Calculated properties

Compound	Symmetry	System	Theory	Result	experiment
ordered In0.5Al0.5Sb	Pmc21	-	HSE06	computed smallest direct gap 1.16 eV; computed energy gap including spin-orbit interaction 0.94 eV	-
(001) Y2RhGe6 surface	Cmce	-	r²SCAN	molecular H2O adsorption energy (DFT, r2SCAN) -0.28 eV	-
BaSrMg2Ta2N6	P21/m	-	r²SCAN	formation energy per atom -1.32 eV atom⁻¹	-
La(O2)F	P21/m	spin-unpolarized	r²SCAN	formation energy per atom -2.99 eV atom⁻¹	-
Ba2Sr4C9	C2/m	-	r²SCAN	formation energy per atom -0.13 eV atom⁻¹	-
Sc3RhO6	R-3	-	r²SCAN	mass density 4.77 g/cm³; energy above the convex hull of competing phases 5 meV per atom; E_coh 6.57 eV atom⁻¹	-
AgAl(CO3)(OH)2	Imma	-	HSE06	computed bandgap 4.46 eV	-
Hg5In2S8	I-4m2	-	r²SCAN+rVV10	bulk elastic modulus 45 GPa	-
YbNiH3	Pm-3m	-	r²SCAN	net magnetization 0.00 μB/atom	-
β-PbO	Pbcm	-	r²SCAN+rVV10	mass density 9.64 g/cm³; energy above the convex hull of competing phases -193 meV per atom; E_coh 4.24 eV atom⁻¹	density = 9.6 g/cm³ (β, orthorhombic (massicot)), cohesive energy = 3.4134 eV per atom (yellow, 0 K)
Ca2Ir2Sn	C2/c	-	r²SCAN	bulk elastic modulus 88 GPa	-
KGa2RuO6	Cmcm	-	r²SCAN+rVV10	mass density 4.32 g/cm³; energy above the convex hull of competing phases 88 meV per atom; E_coh 4.80 eV atom⁻¹	-
(01-11) Ca7BeMn8Te8O48 surface	P3	-	r²SCAN+U	surface formation energy 1.07 J/m^2	-
(01-12) La2RuIr3 surface	P-3m1	-	r²SCAN+rVV10	surface formation energy 1.99 J/m^2	-
vanadium dioxide(M1)	P21/c	-	r²SCAN+U	mass density 4.64 g/cm³; energy above the convex hull of competing phases 9 meV per atom	density = 4.65 g/cm³ (specific gravity)
Mg4ZrN4	P2/c	-	r²SCAN	net magnetization 0.00 μB/atom	-